Computed values

Within r2SCAN+rVV10, SiS2 (space group P2_1/c, #14) is found to have an energy above the hull (EAH) of 0.0 meV per atom, a cohesive energy (E_coh) of 4.41 eV per atom and a theoretical density of 2.09 g/cm^3. In experiments on SiS2 (Ibam), the cohesive energy is 4.21 eV per atom (heats of formation). In experiments on SiS2 (orthorhombic, Ibam), the density is 2.02 g/cm³.

LiBaVCl6 (space group P312, #149) was studied in r2SCAN+U+rVV10, where its density of states effective mass for electrons equals 3.6 m0, its electron effective density of states (Nc) at 300 K equals 1.7e+20 cm^-3, its energy offset of the next same-spin conduction band equals 1.49 eV, its E_CBM(opposite spin) − E_CBM equals 1.22 eV, its hole effective mass equals 4.9 m0 and its hole density-of-states effective mass equals 4.7 m0.

Within r2SCAN, Y3Cu2Ag (space group P4/mmm, #123) is found to have a volume-normalized absorption cross section of a small nanosphere in water (400–700 nm) of 32 μm²/μm³ and a volume-normalized absorption cross section of a small nanosphere in water (700–1350 nm) of 6.6 μm²/μm³.

LaPdPtIn (space group P-3m1, #164) was studied in r2SCAN, where its mean atomic volume equals 22.1 Å³/atom.

Within r2SCAN+SOC, ordered In0.2Ga0.8I (space group Immm, #71) is found to have an energy separation of the spin-split valence bands of 0.00 meV, a linear spin-splitting coefficient for holes of 0.00 eV Å, a magnitude of the conduction-band spin splitting of 0.00 meV and a spin-splitting coefficient α for conduction electrons of 0.00 eV Å.

Within r2SCAN, LaIrCu4 (space group Cmmm, #65) is found to have a volume-normalized absorption cross section of a small nanosphere in water (400–700 nm) of 15 μm²/μm³ and a volume-normalized absorption cross section of a small nanosphere in water (700–1350 nm) of 4.0 μm²/μm³.

Within r2SCAN, Na2BSO4F3 (space group P-1) is found to have an electric field gradient (EFG) V_zz at boron nuclei of -0.25 ×10²¹ V/m², a B quadrupolar asymmetry parameter η_Q of 0.28, an unsigned quadrupole coupling constant (QCC) of B of 0.247 MHz, a B NQR frequency ν_NQR (highest line) of 0.125 MHz, an electric field gradient (EFG) V_zz at sulfur nuclei of 5.19 ×10²¹ V/m² and a S quadrupolar asymmetry parameter η_Q of 0.10.

Within r2SCAN, Fe2Ge3 (space group P-4c2, #116) is found to have an energy above the hull (EAH) of 144 meV per atom, a cohesive energy (E_coh) of 4.09 eV per atom and a theoretical density of 7.82 g/cm^3.

Within r2SCAN+U+rVV10, Tl2Mn2Cl7 (space group C2/m, #12) is found to have an abs(m_spin) on Mn (SOC) of 4.09 Bohr magnetons.

Within r2SCAN+rVV10 shifted to the HSE06 gap, C13H8BrNO3S (space group P-1, #2) is found to have a refractive index at 589 nm in a direction 48° from the a axis of 1.61, a principal index of refraction at λ = 589 nm with vibration direction 25° from c of 2.18 and a refractive index at 589 nm in a direction 42° from the a axis of 2.80.

ScZr9O20 (space group P1, #1) was studied in r2SCAN, where its avg. Bader vol. (Sc) equals 8.4 Å^3, its avg. Bader vol. (Zr) equals 9.9 Å^3 and its avg. Bader vol. (O) equals 12.1 Å^3.

Ag2OF3 (space group P-1, #2) was studied in r2SCAN+rVV10, where its energy above the hull (EAH) equals 43 meV per atom, its cohesive energy (E_coh) equals 3.01 eV per atom and its theoretical density equals 5.82 g/cm^3.

Co5SiB2 (space group I4/mcm, #140) was studied in r2SCAN, where its R(450 nm) equals 50 %, its R(550 nm) equals 53 %, its R(633 nm) equals 54 % and its R(650 nm) equals 55 %.

LiTl3Ce2S6 (space group C2/m, #12) was studied in r2SCAN+SOC, where its energy separation of the spin-split valence bands equals 0.00 meV, its linear spin-splitting coefficient for holes equals 0.00 eV Å, its magnitude of the conduction-band spin splitting equals 0.00 meV and its spin-splitting coefficient α for conduction electrons equals 0.00 eV Å.

Within r2SCAN, Ca3Al2N4 (space group Pnna, #52) is found to have an energy above the hull (EAH) of 9 meV per atom, a cohesive energy (E_coh) of 4.95 eV per atom and a theoretical density of 3.09 g/cm^3. Experiment gives Ca3Al2N4 (monoclinic, second polymorph) a density of 3.166 g/cm³ (single crystal, calculated from X-ray cell).

Within r2SCAN+rVV10, Sn-119 Mossbauer data on Tl4Sn5Sb8Se24 (space group C2/m, #12) is found to have a mean isomer shift δ with respect to CaSnO3 or SnO2 of 1.50 mm/s.